Simulation summary

We ran r2SCAN meta-GGA on LiAl7 (space group Fm-3m) and found that its density ρ is 2.54 g cm⁻³, its energy relative to competing phases is 14 meV atom⁻¹, its cohesive energy (E_coh) is 3.37 eV per atom and its density of states at the Fermi level is 0.35 per eV per atom.
We ran r2SCAN meta-GGA on MnIrSn (space group Cmcm) and found that its density ρ is 11.76 g cm⁻³, its energy relative to competing phases is 57 meV atom⁻¹, its cohesive energy (E_coh) is 4.83 eV per atom and its density of states at the Fermi level is 0.24 per eV per atom.
We ran r²SCAN+rVV10 on Pb2Se11(100) surface (space group P21212) and found that its γ_surf is 0.18 J m⁻².
We ran HSE06 with spin-orbit coupling on RaZrSe3 (space group P63/mmc) and found that its HSE06 band gap including spin–orbit coupling is 0.00 eV and its E_inv (HSE06, negative for inverted bands) is 0.01 eV.
When ZrNb7(421) surface (space group P4/mmm) is calculated with r2SCAN meta-GGA, the γ_surf is 2.33 J m⁻².
We ran r²SCAN+rVV10 on MgSnSb2 (space group I-42d) (temperature: 300) and found that its r2SCAN-BTE phonon thermal conductivity at 300 K, maximised over all directions is 7.85 W/m·K, its κ_L (avg., isotopically pure, 300 K, r2SCAN-BTE) is 7.87 W/m·K, its four-phonon scattering fraction for heat-carrying modes at 300 K from the Boltzmann transport equation with r2SCAN is 20.5 %, its κ-weighted median phonon MFP (r2SCAN, BTE, 300 K) is 329.2 nm, its BTE-calculated LTC along the a axis at 300 K using r2SCAN is 7.72 W/m·K and its lattice thermal conductivity along the b axis at 300 K (BTE, r2SCAN) is 7.72 W/m·K.
We ran r2SCAN meta-GGA on DyCu2P2 (space group P-3m1) and found that its formation enthalpy is -0.85 eV per atom.
We ran ensemble Monte Carlo (on r²SCAN's valleys corrected by HSE06) on AgInSiSe4 (space group I-4) (bands: hse06, direction: fastest, kelvin: 300, field: 100, length: 50) and found that its electron v_d,max is 1.35 10⁷ cm/s, its electric field to reach 90% of the maximum electron drift velocity is 25 kV/cm, its field E_peak of maximum electron drift velocity is 35 kV/cm, its electron velocity roll-off from the peak field E_p to 2E_p is 20 %, its electron drift velocity under an applied field of 100 kV/cm is 0.95 10⁷ cm/s and its electron ⟨E⟩ at 100 kV/cm is 0.431 eV.
We ran r²SCAN+rVV10 on Ge3OF4 (space group P213) and found that its mean atomic volume is 15.2 Å³/atom.
When K4LiAlO4 (space group Pbca) is calculated with r2SCAN meta-GGA, the mean atomic volume is 16.4 Å³/atom.
We ran r2SCAN meta-GGA on Y5NbMo2O16 (space group P2/c) (temperature: 300) and found that its r2SCAN-BTE phonon thermal conductivity at 300 K, maximised over all directions is 2.91 W/m·K, its κ_L (avg., isotopically pure, 300 K, r2SCAN-BTE) is 2.29 W/m·K, its four-phonon scattering fraction for heat-carrying modes at 300 K from the Boltzmann transport equation with r2SCAN is 6.3 %, its κ-weighted median phonon MFP (r2SCAN, BTE, 300 K) is 12.0 nm, its BTE-calculated LTC along the a axis at 300 K using r2SCAN is 2.33 W/m·K and its lattice thermal conductivity along the b axis at 300 K (BTE, r2SCAN) is 1.91 W/m·K.
We ran r2SCAN meta-GGA on Zr3C2Cl2 (space group P63/mmc) and found that its formation enthalpy is -1.53 eV per atom.
When ZnSi2O5(010) surface (space group Cccm) is calculated with r2SCAN meta-GGA, the ionisation energy is 7.42 eV.
When BiNOF6 (space group P-1) is calculated with the Bethe-Salpeter equation for an X-ray absorption spectrum (on r²SCAN's bands), the σ_abs at the first O K-edge XAS peak (BSE) is 9.84 Mb.
We ran r2SCAN meta-GGA on LiAuGe2Cl6 (space group R-3) and found that its formation enthalpy is -1.06 eV per atom.
We ran HSE06 hybrid DFT on ZnBe3Se4 (space group P-4m2) and found that its calculated smallest valence-to-conduction band separation at the same k-point is 3.42 eV, its calculated SOC-corrected band gap is 3.28 eV, its density ρ is 4.59 g cm⁻³ and its energy relative to competing phases is 25 meV atom⁻¹.
We ran r2SCAN meta-GGA on LiBa4Ge2ON5(11-1) surface (space group P1) and found that its γ_surf is 0.76 J m⁻².
When K2Na2ScIn3O8 (space group R-3m) is calculated with HSE06 hybrid DFT, the calculated bandgap is 3.99 eV.
We ran vdW-DF3-opt2 on Y2NbC2 (space group P-3m1) and found that its density ρ is 5.83 g cm⁻³, its energy relative to competing phases is -8 meV atom⁻¹ and its density of states at the Fermi level is 0.62 per eV per atom.
We ran GGA-PBEsol on NaBa4Be2Ti2B6O18Cl3 (space group P42nm) and found that its net magnetic moment μ is 0.00 μ_B/atom.
We ran GGA-PBEsol on MgNi (space group P4/mmm) and found that its net magnetic moment μ is 0.00 μ_B/atom.
When Mg2HfIr2Au (space group P4/mmm) is calculated with GGA-PBEsol, the density ρ is 13.66 g cm⁻³, the energy relative to competing phases is 47 meV atom⁻¹ and the density of states at the Fermi level is 0.27 per eV per atom.
We ran r²SCAN+rVV10 on NF3 (space group P-3) and found that its net magnetic moment μ is 0.00 μ_B/atom.
We ran r2SCAN meta-GGA on C7N (space group R3m) and found that its mean atomic volume is 8.8 Å³/atom.